With HSE06, we obtain for Li on Al's site next to Mg on Al's site in wurtzite AlN (P63mc) (charge -1, spin 1, about Cs symmetry, nucleus: N with 3 Al at 1.82 to 1.85 Å and 1 Li at 1.92 Å, 3.23 Å from the atom with the most spin, mean of 2 alike) a nitrogen-14 hyperfine interaction tensor eigenvalue closest to zero of 0.72 MHz, an intermediate-magnitude principal value of the ¹⁴N hyperfine tensor of 1.56 MHz, a largest-magnitude principal value of the ¹⁴N hyperfine tensor of 5.18 MHz and a core-polarization correction to the ¹⁴N Fermi-contact hyperfine coupling of -1.63 MHz. Calculations on Ru on Ga's site in wurtzite GaN (P63mc) (charge 0, spin 1/2, about Cs symmetry, nucleus: N with 3 Ga at 1.91 to 1.95 Å and 1 Ru at 2.03 Å, 2.03 Å from the atom with the most spin, mean of 2 alike) with HSE06 yield a nitrogen-14 hyperfine interaction tensor eigenvalue closest to zero of 8.93 MHz, an intermediate-magnitude principal value of the ¹⁴N hyperfine tensor of 10.9 MHz, a largest-magnitude principal value of the ¹⁴N hyperfine tensor of 22.9 MHz and a core-polarization correction to the ¹⁴N Fermi-contact hyperfine coupling of -2.88 MHz.